First-principles data

When SnGeSi₄N₈ in I-4 is calculated with GGA-PBEsol (remark: doubtful: two programs disagree under PBEsol), the formation energy is -0.68 eV per atom.
When Mg₃Pd₂Zn in Cmmm is calculated with TM, the density of states within about 0.2 eV of the Fermi level is 0.335 states/eV per atom.
When TiMo3As8 in Pm is calculated with MS-B86bl, the density of states within about 0.4 eV of the Fermi level is 0.417 states/eV per atom.
We ran PET-OMAD-S+D3(BJ) (machine-learned potential) on In₄S₂Se₃Te in Pm and found that its volume is 24.1 Å³ per atom.
When Cu₃Ag₂Sn in Amm2 (uniaxially strained by +3.6% along [100], zero transverse strain) is calculated with r²SCAN, the density of states within about 0.2 eV of the Fermi level is 0.294 states/eV per atom, the energy relative to the unstrained cell is 8.020 meV/atom and the uniaxial stress, positive in tension is 4.508 GPa.
When B2 PdAl in Pm-3m (on the lattice of PdGa) is calculated with PET-OMAD-S (machine-learned potential), the shear modulus (Hill average) is 49.92 GPa, the Young's modulus (Hill average) is 133.9 GPa, the elastic constant C11 is 175.6 GPa, the elastic constant C12 is 122.2 GPa, the elastic constant C44 is 75.76 GPa and the Poisson's ratio (Hill average) is 0.341.
When SnO (tin monoxide) in Pca2₁ (uniaxially strained by +3% along [100]) is calculated with HSE, the onset of strong absorption (10 per μm) is 3.354 eV, the reflectance at 589 nm is 20.46 %, the refractive index at 589 nm is 2.652, the extinction coefficient at 589 nm is 0.000, the refractive index at 193 nm is 1.562 and the extinction coefficient at 193 nm is 1.304. Measurements on unstrained SnO (P4/nmm) find a refractive index of 2.78 (at 589 nm).
We ran PET-OMat-S (machine-learned potential) on Cd₃Hg₂S₄Se in I-4m2 and found that its bulk modulus is 50 GPa.
When Zn₂NiO₃ in P-3m1 is calculated with HSE, the calculated band gap is 2.87 eV.
When Cu₇Sb in Fm-3m is calculated with SevenNet-0 (machine-learned potential), the shear modulus (Hill average) is 30.77 GPa, the Young's modulus (Hill average) is 85.14 GPa, the elastic constant C11 is 146.6 GPa, the elastic constant C12 is 109.5 GPa, the elastic constant C44 is 43.22 GPa and the Poisson's ratio (Hill average) is 0.384.
We ran GGA-PBEsol on TiTaCr in Imma and found that its formation energy is -0.02 eV per atom.
We ran r²SCAN on NbMoTi₂O₈ in C222 and found that its longest distance from Nb to its first shell of neighbours is 2.048 Å.
We ran HSEsol on C₇Br₅N in Pc (remark: doubtful) and found that its hole mass (harmonic mean over directions) is 2.284 m_e.
When Xe (xenon) in Fm-3m (at 4 GPa) is calculated with HSE06+D3, the volume is 43.0 Å³ per atom.
We ran HSE on Rb₂CaSe₂O₈ in R-3m and found that its mean electron effective mass is 0.48 electron masses.
We ran LDA on Mg₂CdZnTe₄ in Pm (remark: doubtful: it includes the strain energy of another functional's geometry) and found that its formation energy is -0.58 eV per atom.
When Ta2Co in I4/mcm (+2% biaxial strain in the (110) plane) is calculated with r²SCAN, the strain normal to the (110) plane is -2.284 %.
We ran B3LYP on SrGe2I6 in C2/m (+2% biaxial strain in the (001) plane) and found that its calculated smallest direct gap is 3.481 eV.
We ran r²SCAN on Rb₃AsS₄ (rubidium tetrathioarsenate) in I-43m and found that its mean electron effective mass is 0.89 electron masses.
When Sc4N2Te3 in Pnma (+3% uniaxial strain along [100]) is calculated with r2SCAN+rVV10, the energy relative to the unstrained cell is 5.393 meV/atom and the uniaxial stress, positive in tension is 2.555 GPa.
We ran r²SCAN on Zn7CuO8 in P4/mmm (+2% biaxial strain in the (110) plane) and found that its strain normal to the (110) plane is -1.787 %.
We ran r2SCAN+rVV10 on Ni₄P₂O₉ in Pnma (remark: doubtful: it includes the strain energy of another functional's geometry) and found that its formation energy is -1.78 eV per atom.
We ran r²SCAN on Ni₆Se in R-3m and found that its density is 9.180 g/cm³, its mean distance to the nearest neighbour is 2.359 Å, its lattice constant a is 3.973 Å, its lattice constant c is 17.12 Å and its mean distance from the Ni site to its 14 nearest neighbours is 2.597 Å.
We ran GGA-PBEsol on MnPtPdZn in F-43m (at 4 GPa) and found that its net magnetic moment is 1.04 μB per atom.